Computed values

compound; space group; system; theory; remark; result
YZnPS; #166; -; rev-vdW-DF2; -; "hole mass (harmonic mean over directions) 0.565 m_e; shear modulus (Hill average) 25.33 GPa; Young's modulus (Hill average) 64.54 GPa; elastic constant C11 123.1 GPa; elastic constant C12 42.52 GPa"
B2 PdIn; -; vanadium substitutional on In, sublattice concentration 1/16; PBEsol+DMFT; -; "largest lasting moment of a d shell in the paramagnet 3.043 μB; largest instantaneous moment of a d shell 3.259 μB"
AuCuIn4(101) surface; #123; film thickness 11.1 Å; MACE-MPA-0 (machine-learned potential); -; surface energy 0.5 J/m2
Ti6Pt7Al16; Fm-3m; Zr substituting for Ti, 1 in 6; r2SCAN+SOC; doubtful: it includes the strain energy of another functional's geometry; substitution energy -0.5 eV
K2PuCl6(110) surface; #12; film thickness 11.7 Å; PBEsol; doubtful: the cells may differ in a second way, such as a distortion that only some of them made, so their differences needn't come from the stated change; ionization energy 5.9 eV
LaAuAs(11-20) surface; #194; film thickness 4.4 Å; vdW-DF; doubtful: it includes the strain energy of another functional's geometry; surface energy 0.7 J/m2
Nb3Bi; Pm-3n; Al substituting for Bi, 1 in 8; r2SCAN; -; density of states within about 0.4 eV of the Fermi level 0.833 states/eV per atom
Nb2ZnAl3(10-10) surface; #194; film thickness 13.3 Å; optB88-vdW; doubtful: it includes the strain energy of another functional's geometry; surface energy 1.9 J/m2
stibnite Sb2S3; Pnma; sheet, 2 layers; LDA; -; ionization energy 5.6 eV
W3Al8(100) surface; #12; film thickness 4.5 Å; PBEsol; -; calculated band gap 0.0 eV
BaTiF6(11-20) surface; #166; film thickness 14.8 Å; vdW-DF-cx; -; electron affinity 4.3 eV
CsCl-type RhIn; -; point defect Sn_{Rh}, sublattice concentration 1/16; PBEsol; -; substitution energy 2.7 eV